DFT results

Crystal, Space group, Method, Result, lab value
monoclinic AgCdAlTe3, Cm, r2SCAN+rVV10, volumetric mass density 5.50 g/cm^3; signed distance to the hull of all other phases (positive above) 20 meV/atom; E_coh per atom 3.04 eV per atom, -
orthorhombic ZrTiCo, Imma, DFT-PBEsol, volumetric mass density 7.01 g/cm^3; signed distance to the hull of all other phases (positive above) -18 meV/atom; total DOS at the Fermi energy 0.87 per eV per atom, -
orthorhombic ZrAl2 (zirconium dialuminide), Cmmm, DFT-r2SCAN, volumetric mass density 4.48 g/cm^3; signed distance to the hull of all other phases (positive above) 52 meV/atom; E_coh per atom 4.85 eV per atom; total DOS at the Fermi energy 0.29 per eV per atom, ZrAl2 (P63/mmc): density = 4.561 g/cm³ (X-ray density)
monoclinic Er6C3Te2, C2/m, DFT-r2SCAN, volumetric mass density 8.70 g/cm^3; signed distance to the hull of all other phases (positive above) -5 meV/atom; total DOS at the Fermi energy 0.29 per eV per atom, -
orthorhombic Sc3Ni2Zn9, Immm, DFT-r2SCAN, volumetric mass density 6.53 g/cm^3; signed distance to the hull of all other phases (positive above) 34 meV/atom; E_coh per atom 2.81 eV per atom; total DOS at the Fermi energy 0.64 per eV per atom, -
columbite-(Mn) (manganese(II) niobate), -, r2SCAN+U, volumetric mass density 5.26 g/cm^3; signed distance to the hull of all other phases (positive above) -59 meV/atom, density = 5.28 g/cm³ (manganocolumbite)
orthorhombic CaTi2SnO6, Pmn2_1, DFT-r2SCAN, volumetric mass density 4.87 g/cm^3; signed distance to the hull of all other phases (positive above) 97 meV/atom; E_coh per atom 6.09 eV per atom, -
monoclinic Na6Ni3MnSb2O12, P2, r2SCAN+U, volumetric mass density 5.04 g/cm^3; signed distance to the hull of all other phases (positive above) 4 meV/atom, -